Al₃Ni₂La (space group P6/mmm), neutral v(Al), 36-atom supercell, referenced to the pure elements by r²SCAN -> defect formation energy 2.40 eV
AlZnLa (space group C2/m), (110) slab, 7.9 Å slab by r²SCAN -> surface energy per unit area 1.37 J/m^2
Cu₂AgPS₄ (space group Pmn2₁), Mo(P), 1-in-4 replacement by LDA -> computed widest gap in the density of states around E_F 0.447 eV, computed occupied-unoccupied gap 0.000 eV
Al₃Ir₂La₂ (space group C2/m) by GGA-PBEsol -> electronic density of states near the Fermi level (within about 0.4 eV) 0.593 states/eV per atom, G_Hill 45.72 GPa, aggregate Young's modulus Y (VRH) 119.9 GPa, Poisson's ratio from the Hill-averaged bulk and shear moduli 0.311, longitudinal wave speed c_L in a polycrystal 4.386 km s⁻¹, transverse elastic wave velocity in the polycrystal 2.297 km s⁻¹
Rh₂Ir₇ (space group P-31m), (0001) slab, 13.2 Å slab by HSE -> workfunction 5.56 eV
In₄Co₂Sc₅ (space group Pbam), (100) slab, 3.7 Å slab by LDA -> total magnetic moment per atom 0.00 μ_B/atom
Sn₂NbS₆ (space group P-31m), 2D sheet, 1 monolayer by r²SCAN+D3(BJ) -> formation enthalpy -0.68 eV/atom
AlGa₂Ca (space group Pnma), (001) slab, 16.7 Å slab by r²SCAN -> surface energy per unit area 0.92 J/m^2